| formula | system | theory | volume [Å³/atom] |
|---|---|---|---|
| normal spinel CoGa2O4 | -1% axial strain in the [110] direction | SevenNet-0+D3(BJ) (machine-learned potential) | 10.6 |